First-principles data

Formula, Space group, System, Functional, N(E) within ~0.4 eV of E_F [states/eV per atom]
cubic Ti6Pt7Al16 intermetallic, "Fm-3m, No. 225", "zirconium at the titanium position, 1 in every 6 substituted", rMS-RPBEl, 0.300